{"formula": "As substituting for Si at the (211) twin boundary in C11b WSi2", "case": "substituting for Si 2.5 Å from the boundary plane, one solute atom per 0.85 nm²", "xc": "r²SCAN", "remark": "not checked against measurements", "segregation energy from a substitutional site in bulk WSi2 (negative if bound) [eV]": -0.24}